First-principles data

With r2SCAN+U, we obtain for Dy2Co(SO4)2(TeO3)2 (space group P-1) (remark: 4f levels left out) an energy above the convex hull of 0.0 meV atom⁻¹, a ρ of 5.40 g/cm³, a total magnetic moment μ_tot excluding 4f electrons of 3 μB per formula unit and a formation energy per atom including spin-orbit coupling of -2.145 eV/atom.

With DFT-r2SCAN, we obtain for MnCaLi3N3 (space group R-3) an energy above the convex hull of 0.0 meV atom⁻¹, an atomization energy per atom of 3.86 eV/atom and a ρ of 3.04 g/cm³.

Calculations on MoCaN3 (space group C2/m) with DFT-r2SCAN yield an energy above the convex hull of 115 meV atom⁻¹, an atomization energy per atom of 5.17 eV/atom and a ρ of 4.23 g/cm³.

With r2SCAN+U, we obtain for Ni4ZnO8 (space group R-3m) an energy above the convex hull of 89 meV atom⁻¹ and a ρ of 5.20 g/cm³.